First-principles data

rev-vdW-DF2 predicts that the reaction Al(CH3CH(CH2)CH3)2* → Al(CH3CH(CH2)CH3)* + CH3CH(CH2)CH3* on Al-terminated NiAl(100) (remark: the saddle has no imaginary mode on a rigid slab; the barrier may be too low, as DFT didn't follow the whole path) has an Al-C bond length in the transition state (breaking bond) of 2.68 Å, a net QTAIM charge on the adsorbate in the transition state of -0.62 e and a ΔZPE‡ (forward) of 0.00 eV.